Computed values

crystal & symmetry & theory & result \\
\hline
Pu$_3$PN$_3$ & R-3 & HSE & calculated minimum direct band gap 0.78 eV \\
Na4O(CO3) & P1 & r²SCAN & electron DOS effective mass 0.57 m_0; effective density of states in the conduction band at 300 K 1.1e+19 per cm³; energy separation between the two lowest conduction bands 2.24 eV; effective mass of a hole (m*$_h$) 3.0 m_0; hole density-of-states effective mass 14 m_0; N$_V$ (300 K) 1.3e+21 per cm³ \\
V4OF11 & P1 & HSE & maximum magnitude of the atomic-sphere moment μ(V) 1.54 μ_B; maximum magnitude of the atomic-sphere moment μ(O) 0.17 μ_B \\
Sr$_{13}$Si$_{14}$O & C2/m & r²SCAN & mean atomic volume 26.3 A^3/atom \\
Fe2Pd3 & Cmcm & r²SCAN & stiffness matrix element C$_{44}$ 13.7 GPa; stiffness matrix element C$_{55}$ 67.3 GPa; stiffness matrix element C$_{66}$ 66.6 GPa \\
Mg$_3$Mo$_2$O$_8$(SeO$_3$) & P-1 & HSE & calculated minimum direct band gap 4.08 eV; calculated E$_g$ (with SOC) 4.03 eV \\
Y2Rh5InSi2 & P4/mbm & r²SCAN & Y 4d orbital occupancy per atom 2.0; yttrium 4d band centre (filled states only, Fermi level at zero) -3.30 eV; Rh 4d orbital occupancy per atom 8.4; rhodium 4d band centre (filled states only, Fermi level at zero) -3.09 eV; In 5s orbital occupancy per atom 1.1; indium 5s band centre (filled states only, Fermi level at zero) -6.52 eV \\
Na$_3$Pa$_2$TaN$_6$ & C2/m & r²SCAN & electron DOS effective mass 1.9 m_0; effective density of states in the conduction band at 300 K 6.4e+19 per cm³; energy separation between the two lowest conduction bands 0.40 eV; effective mass of a hole (m*$_h$) 1.6 m_0; hole density-of-states effective mass 5.5 m_0; N$_V$ (300 K) 3.2e+20 per cm³ \\
NdP & Fm-3m & r²SCAN & small-sphere absorption in water over the 400–700 nm range 12 μm²/μm³; small-sphere absorption in water over the 700–1350 nm range 5.7 μm²/μm³ \\
CsNO$_3$ & Pmmn & r²SCAN & electron DOS effective mass 3.2 m_0; effective density of states in the conduction band at 300 K 1.4e+20 per cm³; energy separation between the two lowest conduction bands 0.42 eV; effective mass of a hole (m*$_h$) 8.0 m_0; hole density-of-states effective mass 9.5 m_0; N$_V$ (300 K) 7.4e+20 per cm³ \\
Ca$_3$La$_2$Mg$_4$ & P-3m1 & r²SCAN & average atomic basin volume of calcium from Bader analysis 18.9 Å3; average atomic basin volume of lanthanum from Bader analysis 38.7 Å3; average atomic basin volume of magnesium from Bader analysis 40.3 Å3 \\
C7H8BrNO2S & P21/c & r2SCAN+rVV10 & electron m* (∥ b) 1.7 m_0 \\